4H-SiC (P63mc), B on Si's site next to vanadium (V, which isn't a vacancy) on Si's site, 4H polytype, charge 0, on the Si site with 4 C at 1.89 to 1.90 Å and the Si site with 4 C at 1.88 to 1.89 Å, atom: B with 4 C at 1.74 to 1.82 Å, part of the defect / r2SCAN ΔSCF (remark: such values missed their lab check, which had only other elements) / core-level B 1s binding-energy shift (relative to B on Si's site at charge -1) 0.56 eV / initial-state part of the B 1s shift (relative to B on Si's site at charge -1) 0.60 eV / final-state (screening) part of the B 1s shift (relative to B on Si's site at charge -1) -0.04 eV
h-boron nitride, carbon-magnesium pair (CN–MgB), at the measured lattice, charge 0, atom: B with 2 N at 1.42 to 1.47 Å and 1 C at 1.47 Å, 1.5 Å from the defect / r2SCAN ΔSCF (remark: such values missed their lab check, which had only other elements) / core-level B 1s binding-energy shift (relative to the perfect crystal) -1.01 eV / initial-state part of the B 1s shift (relative to the perfect crystal) -0.66 eV / final-state (screening) part of the B 1s shift (relative to the perfect crystal) -0.35 eV
c-boron monoarsenide, arsenic-hydrogen pair (As_B–H_i), charge +1, atom: B with 4 As at 2.06 to 2.08 Å, 3.4 Å from the defect / PBEsol ΔSCF on r2SCAN geometries (remark: such values missed their lab check, which had only other elements; one k-point can split like atoms by about 0.3 eV) / core-level B 1s binding-energy shift (relative to the perfect crystal) 0.46 eV